When Na_Zn-Na_Zn in ZnO (charge -1, spin 1/2, about Cs symmetry, nucleus: Zn with 4 O at 1.93 to 2.00 Å, 4.59 Å from the atom with the most spin, mean of 2 alike) is calculated with r2SCAN on HSE06 geometries (remark: the isotropic part lacks core polarization), the isotropic ⁶⁷Zn hyperfine coupling a is -3.40 MHz and the axial ⁶⁷Zn hyperfine coupling b (A∥ = a + 2b) is 0.53 MHz.
When the reaction CCCH(O)O* → CCCHO* + O* on Ir(100) is calculated with rev-vdW-DF2 (remark: this method missed its lab check), the activation barrier from the adsorbed reactant is 0.17 eV.